PBEsol gives Ba₃BrGaTe₄ (I4/mcm) an E_f of -1.45 eV atom⁻¹.
r2SCAN predicts that Ca₄O₅Zn (R-3m) has an E_f of -2.85 eV atom⁻¹.
r2SCAN predicts that LaN₂W (Pnma) has an E_f of -1.02 eV atom⁻¹.
r2SCAN predicts that AgAlCd₂S₄ (I-42m) has an E_f of -0.86 eV atom⁻¹.
HSE06 gives ordered MnTe₀.₀₆₂₅Se₀.₉₃₇₅ (I-43m) an E_f of -1.04 eV atom⁻¹.
r2SCAN gives NNa₂Tc (Immm) an E_f of 0.17 eV atom⁻¹.
r2SCAN gives Bi₄O₁₈Ti₉ (Pmmm) an E_f of -2.83 eV atom⁻¹.
HSE06 predicts that Pb15RhS32 (C2) has an E_f of -0.31 eV atom⁻¹.
r2SCAN+rVV10 gives Cl₂Se₃Zn₄ (I-4m2) an E_f of -1.01 eV atom⁻¹.
r2SCAN gives Mg2SiO4 (R-3) an E_f of -3.04 eV atom⁻¹. As measured, Mg2SiO4 (forsterite, Pnma) has a formation enthalpy of -2178.5 kJ/mol (298 K).
HSE06 gives NbO₄Tl₃ (Pmn2₁) an E_f of -1.55 eV atom⁻¹.
r2SCAN+rVV10 gives Cu₃Li₄P₄Ta (P-43m) an E_f of -0.64 eV atom⁻¹.
r2SCAN predicts that AlB2-type TiB2 (P6/mmm) has an E_f of -1.11 eV atom⁻¹. In the lab, it shows a formation enthalpy of -323.84 kJ/mol, or -1.1188 eV/atom (AlB2 type, 298 K).
r2SCAN gives Bi₅Co₆Mn₈Si₄ (Cmmm) an E_f of -0.01 eV atom⁻¹.
r2SCAN predicts that wurtzite-stannite copper zinc silicon sulfide has an E_f of -0.68 eV atom⁻¹.
HSE06 gives Cd4B6O13 (I-43m) an E_f of -2.06 eV atom⁻¹.